DFT results

- gas-phase reaction InH2(OEt) → InH3 + MeCHO: r2SCAN-D4//PBE0-D3(BJ) (remark: not checked against measurements) ΔH_298K for the reaction 104.2 kJ mol⁻¹
- the gas-phase reaction HfCp(NMe2)3 + NH3 → HfCp(NH2)(NMe2)2 + HNMe2: CCSD(T)//PBE0-D3(BJ) (remark: not checked against measurements) ΔH_298K for the reaction 3.2 kJ mol⁻¹